{"compound": "bilayer of PtSSe (S-Pt-Se from the bottom) on GaS sliding from AbbA BaC to AbbA CbA stacking", "system": "atomic planes listed from the bottom, A/B/C for anions, layers strained to share one in-plane unit cell", "method": "optB86b-vdW", "remark": "not checked against measurements; sensitive to the choice of valence shells", "interlayer binding energy (in AbbA CbA stacking) [meV/Å²]": 21.28, "sliding barrier (out of AbbA CbA stacking) [meV per unit cell]": 25.22, "sliding barrier per area (out of AbbA CbA stacking) [meV/Å²]": 2.237, "sliding barrier (out of AbbA BaC stacking) [meV per unit cell]": 12.18, "peak interlayer shear stress (out of AbbA CbA stacking) [MPa]": 527}
{"compound": "4-layer MoSe2 with AbA BcB AbA BaB stacking", "system": "bottom-up stacking notation, uppercase anions", "method": "optB86b-vdW", "remark": "not checked against measurements; sensitive to the choice of valence shells", "interlayer binding energy (per interface) [meV/Å²]": 25.10}